HgLaPd2Zn [F222] by LDA (remark: doubtful: it includes the strain energy of another functional's geometry) → energy of mixing from LaPd2Zn2 and LaPd2Hg2 in the I4/mmm structure 17.12 meV/atom